Computed values

As2S3, sheet, on the lattice of As2Se3 / TPSS / electron affinity (EA) 4.86 eV